Calculated properties

hydroxylated α-cristobalite SiO2(101) (single silanols, 4.9 OH/nm²), band of the O-H stretch of weakly hydrogen-bonded OH bonded to Si (the higher in wavenumber of 2 such; one mode per cell) at the reacting site before the step O-HfI3* + H2S → O-HfI2(SH)* + HI (earlier: HfI4 binds at O-H and loses I as HI), 1.6 nm² surface cell by rev-vdW-DF2 (remark: such values missed their lab check in r2SCAN+rVV10) => ω_harm 3645 cm-1